Computed values

Formula  Method  Remark  Thermochemical threshold at 0 K [eV]
dissociative electron capture by gaseous SnF(OH) to give Sn(OH)⁻ and atomic fluorine  PBE0-D3(BJ)//ωB97X-D3(BJ)  not checked against measurements  4.29
reaction CoF(NH2)(g) + e⁻ → Co(NH2)(g) + F⁻(g)  ωB97M-V//ωB97X-D3(BJ)  not checked against measurements; spin-contaminated  1.98
the gas-phase ion-pair formation e⁻ + Si(CF3)Cl → Si(CF3)⁺ (rearranged) + Cl⁻ + e⁻  PBE0-D3(BJ)//ωB97X-D3(BJ)  not checked against measurements  7.70
gas-phase Mo(CO)(PF3)⁺ production via e⁻ + Mo(CO)2(PF3) → Mo(CO)(PF3)⁺ + CO + 2e⁻  r²SCAN-D4//ωB97X-D3(BJ)  not checked against measurements; a ground state's spin is unsure  10.06